compound  space group  case  theory  remark  result
InTeI  -  Sb_Te defect in a sheet, 25% Sb  PW91  doubtful  work function 5.63 eV
TiTaGe₂Si₂  F222  -  GGA-PBEsol  -  length of lattice vector a 4.884 Å; lattice parameter b 8.427 Å; unit cell dimension c 8.661 Å; mass density 8.017 g/cm3; mean NN distance 2.569 Å; shortest interatomic contact 2.554 Å
Pb2SO5  C2/m  -  r²SCAN  doubtful  direction-averaged hole mass m_h (harmonic mean) 1.831 m_0
ZnCdTe₂  Pm  -  vdW-DF-cx  doubtful: it includes the strain energy of another functional's geometry  ΔE_mix vs. R3m ZnTe and R3m CdTe 11.05 meV/atom
SrSi2  P4332  Ga substituting for Si, 1 in 16  GGA-PBEsol  doubtful  energy of substitution -0.18 eV
BiSb₃SeTe₅  -  two-dimensional crystal  PBE+D4+SOC  -  IP 4.87 eV
PdNiSi2  Pmn21  (010) surface, 5.4 Å film  r²SCAN  -  E_surf 1.81 J m⁻²
GeSi5N8  Pm  neutral F interstitial, 28-atom cell, from the pure elements  SevenNet-0 (machine-learned potential)  -  defect formation energy -0.66 eV
NaIn₂  P6/mmm  (101̄1) slab, 13.8 Å film  GGA-PBEsol  doubtful: it includes the strain energy of another functional's geometry  E_surf 0.40 J m⁻²
fluorite cadmium fluoride  -  (111) slab, 15.6 Å film  revTPSS  doubtful: it includes the strain energy of another functional's geometry  E_surf 0.32 J m⁻²
HfZr₃N₄  Pmmm  O_N defect (site 3 of 3), 1 in 16  r²SCAN  doubtful: it includes the strain energy of another functional's geometry  energy of substitution -1.31 eV
NbMo₃S₄Se₄  Pm  -  DFT-LDA  doubtful: it includes the strain energy of another functional's geometry  formation energy per atom -0.93 eV per atom